{"formula": "ruthenium", "sg": "Fm3̄m, No. 225", "case": "compression ∥ [111], all other σ_ij = 0", "xc": "r2SCAN", "remark": "past the first instability in r2SCAN", "ΔV/V_0 at a compressive strain of 16% [%]": -2.7}
{"formula": "gaseous La(OH)(OiPr)2", "case": "name: hydroxodiisopropoxolanthanum", "xc": "PBE0-D3(BJ)//ωB97X-D3(BJ)", "remark": "not checked against measurements", "IE_ad [eV]": 8.00, "electron affinity at the fixed neutral geometry [eV]": 0.41, "adiabatic electron affinity (EA_a) [eV]": 0.47, "E(neutral) − E(anion) at the anion's equilibrium geometry [eV]": 0.62}
{"formula": "oxygen vacancy close to the interface between amorphous SiO₂ and (010) β-Ga₂O₃", "case": "site in the amorphous SiO₂ film, 1.5 Å off interface 1, CN = 2 (Si)", "xc": "r2SCAN", "remark": "one site in one model; includes a wider rearrangement of the stack; the same calculation in HSE06 missed its lab check", "disproportionation energy U_eff for 2 D^q → D^(q+1) + D^(q−1), q = +1 [eV]": -1.90}
{"formula": "fluorinated anatase TiO₂(101) with 5.2 terminal and 5.2 bridging F per nm²", "case": "etch step *TiF2 + HCl(g) → *TiF2-Cl + H (on 1 O) (HCl splitting its H-Cl bond), lateral cell size: 1.16 nm²", "xc": "transition-state theory on rev-vdW-DF2//r2SCAN+rVV10", "remark": "not checked against measurements", "log₁₀ of the barrier-crossing rate (s⁻¹ per free site) from the gas phase at 25 °C and 1 Torr": -17.3, "log₁₀ of the barrier-crossing rate (s⁻¹ per free site) from the gas phase at 250 °C and 1 Torr": -8.9, "log₁₀ of the barrier-crossing rate (s⁻¹ per free site) from the gas phase at 600 °C and 1 Torr": -4.3, "log₁₀[k(25 °C)/s⁻¹] for reaction from the adsorbed complex": -10.9, "log₁₀[k(250 °C)/s⁻¹] for reaction from the adsorbed complex": -1.8}
{"formula": "the aqueous cleavage of the Si-Si bond of SiH(SiH3)2-SiH3 (a cluster model of silicon) by F⁻", "case": "6 further explicit waters, etchant at 1 mol/L, direct path with no adduct", "xc": "ωB97M-V/C-PCM//B3LYP-D4", "remark": "this method missed its lab check; no saddle was found, so a constrained structure stands in for it", "TS1 Gibbs energy minus the sum of the isolated reactant Gibbs energies (Si-F formation, Si-Si scission, T = 25 °C) [kJ mol⁻¹]": 112.4}
{"formula": "amorphous InGaZnO4 with 6.9 OH per nm²", "case": "band of the bend of OH bonded to Ga and In (one mode per cell) at the reacting site after the step O-HfCl3* + H2O → O-HfCl2(OH)* + HCl (earlier: HfCl4 binds at O-H and loses Cl as HCl), 1.2 nm² cell", "xc": "rev-vdW-DF2", "remark": "such values missed their lab check in r2SCAN+rVV10; one small patch, and a learned potential made the glass; other bonds also changed, which the equation doesn't show; the product may have lower forms", "harmonic normal-mode frequency [cm^-1]": 943}
{"formula": "the product complex of the gas-phase protolysis YCp3 + HI → YCp2I + CpH", "case": "singlet", "xc": "PBE0-D3(BJ)//ωB97X-D3(BJ)", "remark": "not checked against measurements", "enthalpy at 298 K with respect to the infinitely separated reactants [kJ mol⁻¹]": -112.4}
{"formula": "decomposition of chemisorbed or physisorbed (CH₃)₃CNH₂ to surface-bound (CH₃)₃CNH and H on Hf/N-terminated HfN(100)", "xc": "r2SCAN+rVV10//rev-vdW-DF2", "remark": "the same calculation in rev-vdW-DF2 missed its lab check; the barrier may be too low, as DFT didn't follow the whole path", "activation barrier relative to the adsorbed reactant [eV]": 0.95, "apparent activation energy relative to the gas-phase reactant [eV]": -0.50}
{"formula": "SiO₂/4H-SiC(112̄0) stack", "case": "Si atom (bonded to 2 O at 1.62 to 1.63 Å and 2 C at 1.79 to 1.89 Å; 2.4 Å from the defect's centre; 0.1 Å into the amorphous SiO2 from the interface) at N on C's site with added H (charge 0; 2.1 Å into the 4H-SiC from the interface) in a stack", "xc": "HSE06", "remark": "one small model of the interface", "ground-state intrinsic atomic orbital charge q_IAO of Si [e]": 1.51}
{"formula": "hafnon (hafnium silicate)", "case": "vanadium substitutional on Hf, μ_tot(q = -1) = 2 μB, μ_tot(q = -2) = 3 μB", "xc": "HSE06", "E(2-/-) - E_VBM [eV]": 5.16, "E_CBM - E(2-/-) [eV]": 2.08}
{"formula": "3C polytype of SiC (F-43m) with selenium substituting for 3.12% of the carbon at a dopant density of 1.5×10²¹ cm⁻³", "case": "non-SOC calculation, ordered array of neutral impurities, host at its undoped r2SCAN lattice constants", "xc": "HSE06 on r2SCAN geometries", "remark": "not checked against measurements", "cell volume times rms matrix element of the dopant potential between conduction states separated by 1.44 Å⁻¹ and lying 0.00 eV from the band edge [eV Å³]": 180}
{"formula": "vapor-phase ligand metathesis of VCl₄ with Al(C₂H₅)₃ giving V(C₂H₅)Cl₃ and Al(C₂H₅)₂Cl", "xc": "PW6B95-D3(BJ)//ωB97X-D3(BJ)", "remark": "not checked against measurements; part of the path wasn't followed, so the barrier may be higher", "transition-state enthalpy at 298 K (relative to the separated reactants, doublet path) [kJ/mol]": -28.3}
{"formula": "beta-gallium oxide", "case": "(V_O–S_O) defect complex, 3-fold Ga-coordinated O site (mean distance 1.91 Å) and 3-fold Ga-coordinated O site (mean distance 1.91 Å), total magnetic moment 1 μB for q = +1 and 0 μB for q = 0, metastable configuration for q = 0", "xc": "DD-r2SCAN", "remark": "one charge is never the lowest (negative U); one vibration describes it poorly; such values missed their lab check", "S_HR in charge state +1, from the geometry of charge state 0": 65, "effective phonon frequency ħΩ for charge state +1 in the +1/0 configuration coordinate diagram [meV]": 26, "S_HR in charge state 0, from the geometry of charge state +1": 49, "effective phonon frequency ħΩ for charge state 0 in the +1/0 configuration coordinate diagram [meV]": 23}
{"formula": "the reaction CH2N* → CH2* + N* on Al/Cu-terminated η2-CuAl(001) (axes b < c < a)", "xc": "harmonic transition-state theory on RPBE//rev-vdW-DF2", "remark": "a structure isn't fully relaxed", "lg(k_fwd/s⁻¹) at 200 °C": -7.4, "lg(k_fwd/s⁻¹) at 300 °C": -3.8, "lg(k_fwd/s⁻¹) at 400 °C": -1.2}
{"formula": "amorphous In-Ga-Zn-O (In:Ga:Zn = 10:1:1)", "case": "In atom (neighbours O at 2.11, 2.12, 2.13, 2.21 and 2.21 Å; nearest metal In at 3.21 Å; 4.72 Å from the defect) at an O vacancy holding one H (charge 0; as H on metal; the missing O was bonded to 4 In; nearest metals In at 1.9 Å, In at 2.0 Å, In at 2.5 Å, In at 2.9 Å and In at 4.1 Å)", "xc": "r2SCAN", "remark": "not checked against measurements; a learned potential made the glass; it may ionize in a larger cell; this method's Ga and In couplings were 30 to 70% too small in two measured radicals; the isotropic part lacks core polarization; this form is never the stable one in HSE06", "¹¹⁵In hyperfine tensor average (A_xx + A_yy + A_zz)/3 [MHz]": 61.0, "¹¹⁵In hyperfine interaction along the principal axis of weakest coupling [MHz]": 58.9, "middle eigenvalue of the In-115 hyperfine matrix (ordered by magnitude) [MHz]": 59.1, "¹¹⁵In HFCC (largest-magnitude principal component) [MHz]": 65.0}
{"formula": "theta-alumina", "sg": "C2/m, No. 12", "case": "(Hᵢ–Ga_Al) defect complex, charge -1, C1 symmetry, local vibrational mode: the 2nd highest of 3", "xc": "PBEsol at r2SCAN's lattice", "mode frequency (harmonic) [cm^-1]": 1739}